the Ca-Ni compound CaNi3 [R-3m, rhombohedral] was studied in SevenNet-l3i5 (machine-learned potential), where its formation energy per atom equals -0.18 eV per atom.
Within TASK, the (11-20) surface of rubidium thallium sulfide (RbTlS) [P3m1, trigonal] (film thickness 10.7 Å) is found to have an electron affinity (EA) of 0.71 eV.
β-HCoO2 was studied in TM, where its computed min. direct gap equals 1.464 eV.
Within hybrid DFT (HSE06), Zn incorporated on the Mg sublattice in Ba-Ca-Mg compound BaCa2Mg [P4/mmm, tetragonal] (sublattice concentration 1/8) is found to have a substitutional energy of -0.13 eV.
Within WC, the Zr-V-Pt compound Zr2V3Pt [P63/mmc, hexagonal] is found to have a density of states within about 0.4 eV of the Fermi energy of 1.039 states/eV per atom.
La3CoAl3Si2 [P-62m] was studied in hybrid DFT (HSE06) (remark: doubtful: it includes the strain energy of another functional's geometry), where its formation energy per atom equals -0.59 eV per atom.
Within hybrid DFT (HSE06), neutral As on the Ga site (site 2 of 3) in In4Ga3PAs6 [P1, triclinic] (28 atoms per supercell, pure elements as reference) (remark: doubtful: it includes the strain energy of another functional's geometry) is found to have a formation enthalpy of 2.45 eV.
Ca incorporated on the La sublattice in La-Fe compound LaFe [R-3m, rhombohedral] (sublattice concentration 1/14) was studied in hybrid DFT (HSE06), where its density of states within about 0.4 eV of the Fermi energy equals 0.686 states/eV per atom, its spin polarization ratio near the Fermi energy equals -8.36 %, its total magnetization of the cell equals 29.56 μB and its largest local magnetic moment (spin contribution) equals 2.751 μB.
Zn substituting for Co in ScNbCo4 [F-43m] (1 in 16) was studied in MACE-MPA-0 (machine-learned potential), where its substitutional energy equals 0.28 eV.
The (100) surface of silver germanide (Ag8Ge) [I4/mmm, tetragonal] (film thickness 12.9 Å) was studied in DFT (LDA), where its WF equals 4.62 eV.
Within DFT-PBEsol, the (100) surface of lanthanum gold gallium silicide (LaAu2GaSi) [P4/nmm, tetragonal] (film thickness 4.3 Å) is found to have a WF of 4.12 eV.
The (110) surface of Co-Pd-Ni compound Co2Pd2Ni [I4mm, tetragonal] (film thickness 7.4 Å) was studied in DFT-PBEsol, where its density of states within about 0.2 eV of the Fermi energy equals 1.229 states/eV per atom, its spin polarization ratio near the Fermi energy equals -62.61 % and its largest local magnetic moment (spin contribution) equals 1.976 μB.
Within DFT-PBEsol, the (11-20) surface of magnesium cadmium sulfide (MgCdS2) [R3m, rhombohedral] (film thickness 4.1 Å) is found to have a γ_surf of 0.45 J m⁻².
Within HISS, the (100) surface of NaAuO2 [Cmcm] (3.6 Å film) is found to have an electron affinity (EA) of 2.06 eV.
Within DFT (r2SCAN), the (11-20) surface of Ag-Al compound Ag4Al3 [R3m, rhombohedral] (film thickness 4.4 Å) is found to have a γ_surf of 1.06 J m⁻².
Within v2-sregTM, a neutral Mo-site vacancy in titanium molybdenum carbide (Ti2Mo2C3) [R-3m, rhombohedral] (28-site supercell) is found to have a density of states within about 0.4 eV of the Fermi energy of 0.385 states/eV per atom.
Within optPBE-vdW, a neutral Sr vacancy in SrCu2Al3 [Cmcm] (24-atom cell) is found to have a density of states within about 0.4 eV of the Fermi energy of 0.321 states/eV per atom.
A film with its surfaces parallel to the (100) planes of zirconium monosulfide (around 9 Å in thickness) was studied in DFT-PBEsol, where its WF equals 3.33 eV.
The (110) surface of Ag-Cu-Zn compound AgCu5Zn4 [P4/mmm, tetragonal] (film thickness 4.2 Å) was studied in hybrid DFT (HSE06) (remark: doubtful: it includes the strain energy of another functional's geometry), where its γ_surf equals 1.06 J m⁻².
Ca2PbI6 [P-31m] was studied in HSE06+SOC, where its computed maximum bandgap in the neighbourhood of the Fermi energy equals 3.572 eV and its computed energy gap between occupied and unoccupied states equals 3.572 eV.
Within MACE-MPA-0+D3(BJ) (machine-learned potential), Al2NP [Cm, monoclinic] is found to have a volume per atom of 14.5 A^3/atom.
The (10-10) surface of Sc2SiTe [R-3m] (4.5 Å film) was studied in DFT (r2SCAN), where its mean NN distance equals 2.702 angstrom, its height difference between the highest and lowest nuclei in the film equals 3.356 angstrom and its shortest nearest-neighbor distance equals 2.353 angstrom.
the Ta-Re compound Ta2Re5 [C2/m, monoclinic] was studied in PET-OMAD-S (machine-learned potential), where its bulk elastic modulus equals 308 GPa.
Within PBE0, cesium iron fluoride (Cs2FeF4) [I4/mmm, tetragonal] is found to have a largest local magnetic moment (spin contribution) of 3.739 μB.